Computed values

sodium- and scandium-codoped wurtzite ZnO, with 4.17% and 4.17% of cation sites occupied, respectively, zero external stress, random alloy modelled by one Zn44Na2Sc2O48 SQS by DFT (LDA) (remark: not checked against measurements) => v_L along c at constant D 6.38 km/s